First-principles data

Formula & Case & Method & Remark & Result \\
\hline
gaseous SnCl2(OMe2)⁻ & doublet, in loosely held pieces, anion of: dichloro(dimethyl ether)tin & ωB97X-D3(BJ) & - & shortest Sn–Cl distance 2.479 Å; distance between the tin and oxygen atoms 4.982 Å \\
gaseous SnCl2(NEt2)⁺ & singlet, in loosely held pieces, cation of: dichloro(diethylamido)tin & ωB97X-D3(BJ) & - & shortest Sn–Cl distance 2.373 Å; distance between the tin and nitrogen atoms 4.788 Å \\
gaseous SnCl2(thf) & name: dichloro(tetrahydrofuran)tin & ωB97X-D3(BJ) & - & shortest distance from the central tin atom to a ligand chlorine atom 2.383 Å; longest center-to-ligand Sn–Cl distance 2.405 Å; distance between the tin and oxygen atoms 2.313 Å; Cl–Sn–Cl angle 97 deg; min ∠Cl-Sn-O 85 deg; largest chlorine–tin–oxygen bond angle 89 deg \\
gaseous SnCl4(py)⁺ & doublet, in loosely held pieces, cation of: tetrachloro(pyridine)tin & ωB97X-D3(BJ) & DFT may falsely share the charge between the ion's pieces & shortest Sn–Cl distance 2.246 Å; distance between the tin and nitrogen atoms 3.476 Å \\
gaseous SnCl3(SMe) & name: trichloro(methanethiolato)tin & ωB97X-D3(BJ) & - & shortest distance from the central tin atom to a ligand chlorine atom 2.284 Å; longest center-to-ligand Sn–Cl distance 2.295 Å; distance between the tin and sulfur atoms 2.333 Å; narrowest Cl–Sn–Cl angle 105 deg; largest ∠Cl–Sn–Cl 109 deg; Cl–Sn–S valence angle 111 deg \\
gaseous SnCl2(C2H4)⁻ & doublet, in loosely held pieces, anion of: dichloro(ethylene)tin & ωB97X-D3(BJ) & - & shortest Sn–Cl distance 2.483 Å; shortest Sn–C distance 4.547 Å \\
gaseous SnCl3(OH) & name: trichloro(hydroxo)tin & ωB97X-D3(BJ) & - & shortest distance from the central tin atom to a ligand chlorine atom 2.276 Å; longest center-to-ligand Sn–Cl distance 2.286 Å; distance between the tin and oxygen atoms 1.929 Å; narrowest Cl–Sn–Cl angle 109 deg; largest ∠Cl–Sn–Cl 110 deg; min ∠Cl-Sn-O 109 deg \\
gaseous SnCl4(NMe3) & name: tetrachloro(trimethylamine)tin & ωB97X-D3(BJ) & - & shortest distance from the central tin atom to a ligand chlorine atom 2.322 Å; longest center-to-ligand Sn–Cl distance 2.331 Å; distance between the tin and nitrogen atoms 2.364 Å; narrowest Cl–Sn–Cl angle 94 deg; largest ∠Cl–Sn–Cl 120 deg; min ∠Cl-Sn-N 85 deg \\
gaseous SnCl3(NHMe) & - & PBE0-D3(BJ) & - & shortest Sn–Cl bond distance between the central atom and a ligand 2.299 Å; maximum centre–ligand Sn–Cl bond distance 2.316 Å; interatomic distance between the central tin atom and the nitrogen atom of the ligand 1.993 Å; intrinsic atomic orbital charge on the central Sn 1.36 e; q_Bader(Sn), central atom 2.09 e \\
gaseous SnCl3(dmae) & name: trichloro(2-dimethylaminoethoxo)tin & ωB97X-D3(BJ) & - & shortest distance from the central tin atom to a ligand chlorine atom 2.316 Å; longest center-to-ligand Sn–Cl distance 2.327 Å; distance between the tin and oxygen atoms 1.964 Å; distance between the tin and nitrogen atoms 2.352 Å; narrowest Cl–Sn–Cl angle 96 deg; largest ∠Cl–Sn–Cl 111 deg \\
gaseous SnCl3(OtBu)⁺ & doublet, cation of: (tert-butoxo)trichlorotin & ωB97X-D3(BJ) & the ion is at best metastable & shortest distance from the central tin atom to a ligand chlorine atom 2.239 Å; longest center-to-ligand Sn–Cl distance 2.249 Å; distance between the tin and oxygen atoms 2.071 Å; narrowest Cl–Sn–Cl angle 115 deg; largest ∠Cl–Sn–Cl 116 deg; min ∠Cl-Sn-O 100 deg \\
gaseous SnCl2(NMe3)⁻ & doublet, in loosely held pieces, anion of: dichloro(trimethylamine)tin & ωB97X-D3(BJ) & - & shortest Sn–Cl distance 2.481 Å; distance between the tin and nitrogen atoms 5.194 Å \\
gaseous SnCl3(NiPr2) & name: trichloro(diisopropylamido)tin & ωB97X-D3(BJ) & - & shortest distance from the central tin atom to a ligand chlorine atom 2.294 Å; longest center-to-ligand Sn–Cl distance 2.305 Å; distance between the tin and nitrogen atoms 1.972 Å; narrowest Cl–Sn–Cl angle 105 deg; largest ∠Cl–Sn–Cl 108 deg; min ∠Cl-Sn-N 108 deg \\
gaseous SnCl4(OH2)⁺ & doublet, cation of: aquatetrachlorotin & ωB97X-D3(BJ) & - & shortest distance from the central tin atom to a ligand chlorine atom 2.245 Å; longest center-to-ligand Sn–Cl distance 2.462 Å; distance between the tin and oxygen atoms 2.227 Å; narrowest Cl–Sn–Cl angle 67 deg; largest ∠Cl–Sn–Cl 124 deg; min ∠Cl-Sn-O 88 deg \\
gaseous SnCl3(NC4H8) & name: trichloro(pyrrolidino)tin & ωB97X-D3(BJ) & - & shortest distance from the central tin atom to a ligand chlorine atom 2.287 Å; longest center-to-ligand Sn–Cl distance 2.302 Å; distance between the tin and nitrogen atoms 1.976 Å; narrowest Cl–Sn–Cl angle 107 deg; largest ∠Cl–Sn–Cl 110 deg; min ∠Cl-Sn-N 110 deg \\
gaseous SnCl2(thf)⁻ & doublet, in loosely held pieces, anion of: dichloro(tetrahydrofuran)tin & ωB97X-D3(BJ) & - & shortest Sn–Cl distance 2.481 Å; distance between the tin and oxygen atoms 5.206 Å \\
gaseous SnCl4(PMe3) & name: tetrachloro(trimethylphosphine)tin & ωB97X-D3(BJ) & - & shortest distance from the central tin atom to a ligand chlorine atom 2.321 Å; longest center-to-ligand Sn–Cl distance 2.352 Å; distance between the tin and phosphorus atoms 2.567 Å; narrowest Cl–Sn–Cl angle 95 deg; largest ∠Cl–Sn–Cl 119 deg; min ∠Cl-Sn-P 85 deg \\
gaseous SnCl3(dmae)⁺ & doublet, rearranged, cation of: trichloro(2-dimethylaminoethoxo)tin & ωB97X-D3(BJ) & - & shortest Sn–Cl distance 2.254 Å; distance between the tin and oxygen atoms 1.959 Å; distance between the tin and nitrogen atoms 4.362 Å \\
gaseous SnCl2(OH) & name: dichloro(hydroxo)tin & ωB97X-D3(BJ) & - & shortest distance from the central tin atom to a ligand chlorine atom 2.315 Å; longest center-to-ligand Sn–Cl distance 2.330 Å; distance between the tin and oxygen atoms 1.957 Å; Cl–Sn–Cl angle 109 deg; min ∠Cl-Sn-O 105 deg; largest chlorine–tin–oxygen bond angle 106 deg \\